Calculated properties

At the r²SCAN-D4//rev-vdW-DF2 level, the sublimation 1/2 Cd2(C12H28NP2Se2)2(Me)2(s) → CdC13H31NP2Se2(g) (C12H28NP2Se2 has SMILES CC(C)P(=[Se])(N=P([Se-])(C(C)C)C(C)C)C(C)C) (molecular solid crystallizing in P-1, primitive cell containing 1 formula unit) (remark: the same calculation in rev-vdW-DF2 missed its lab check on differences between like compounds) shows a static sublimation energy without vibrational contributions of 140.2 kJ/mol and a ΔH_subl at T = 298 K of 136.0 kJ/mol.